Calculated properties

AuAgLa2O4 [P-1], under uniaxial strain of +2% in the [010] direction, other dimensions fixed; HSE06; mean nearest-neighbour distance 2.244 Å; shortest bond length from O to its first coordination sphere 2.025 Å; largest O–ligand distance in the first coordination shell 2.437 Å
LaRbSe2 [R-3m], at the lattice parameters of RbLaS2; HSE06; mean nearest-neighbour distance 3.056 Å; average of the 3 shortest interatomic distances from the Se site 2.966 Å
Al5Ti4Cu [P4/mmm], +1.5% [001]/[110] shear strain; r2SCAN; mean nearest-neighbour distance 2.728 Å; shortest bond length from Al to its first coordination sphere 2.545 Å; largest Al–ligand distance in the first coordination shell 2.872 Å
SrBa2In3AsSb2 [Amm2], at the lattice parameters of Na3Ba2SrAsSb2; r2SCAN; mean nearest-neighbour distance 3.075 Å; average of the 12 shortest interatomic distances from the In site 3.582 Å